Computed values

With HSEsol, we obtain for ZnPN (Cc) a cell volume per atom of 12.8 Å3/atom.